Simulation summary

Formula & Space group & Functional & Zr$_2$AuZn–Zr$_2$AuHg mixing energy (I4/mmm endmembers as reference) [meV/atom] \\
\hline
Zr$_4$Au$_2$ZnHg & Cmmm, #65 & PET-OMAD-S (machine-learned potential) & 6.329 \\